DFT results

According to LAK on r²SCAN geometries, an O atom (neighbours Zn at 1.85 Å (which has 3 O), Ga at 1.89 Å (4 O), In at 2.12 Å (3 O); 2.71 Å from the defect) at an O vacancy holding one H (charge +1; as H on metal; the missing O was bonded to 2 In and 1 Zn; nearest metals In at 2.1 Å, Zn at 2.5 Å, In at 2.6 Å, Zn at 2.9 Å and Zn at 3.7 Å) in InGaZnO₄ (amorphous, low density, 4.75 g/cm³) (remark: such values missed their lab check; a learned potential made the glass) has a quadrupole coupling C_Q of ¹⁷O of 4.31 MHz and a field-gradient asymmetry η of 0.85.